Calculated properties

[r2SCAN+U] monoclinic C₂Na₅Ni₂O₁₄P₂ (Pm): mean Bader basin volume (Na) = 8.3 Å³, mean Bader basin volume (Ni) = 8.8 Å³, mean Bader basin volume (C) = 3.4 Å³, mean Bader basin volume (P) = 2.8 Å³, mean Bader basin volume (O) = 15.5 Å³